Computed values

Compound  System  Method  Remark  Result
Si-substituted ZrO2 with the tetragonal P42/nmc structure and an Si cation fraction of 6.25%  Zr30Si2O64 SQS supercell, one configuration, matched to the polar phase's (111) plane at +1% biaxial strain, own lowest-energy orientation  r²SCAN+rVV10  the tetragonal cell is distorted, and is tetragonal only on average  mass density 5.870 g/cm3; effective polar phonon frequency 253 cm-1
monoclinic P21/c ZrO2 with uncompensated V_O on 3.12% of the O sites  epitaxially matched to polar-phase (001) at +2% in-plane biaxial strain, oriented to minimize its own energy, Zr32O62 cell  r²SCAN+rVV10  -  mass density 5.760 g/cm3; effective polar phonon frequency 355 cm-1
wz-AlN:Ca,Ti with 16.7% Ca and 16.7% Ti as percentages of all cation sites  (0001) film, -3% biaxial strain, one Al32Ca8Ti8N48 SQS  r²SCAN+rVV10  -  mass density 3.439 g/cm3; effective polar phonon wavenumber perpendicular to c 605 cm-1; effective IR-active phonon frequency for E ∥ c 531 cm-1
wurtzite GaN with Sc on 50% of the cation sites  (0001) film at +2% biaxial strain, one quasi-random Ga24Sc24N48 cell  r²SCAN+rVV10  -  mass density 4.682 g/cm3; effective polar phonon wavenumber perpendicular to c 521 cm-1; effective IR-active phonon frequency for E ∥ c 370 cm-1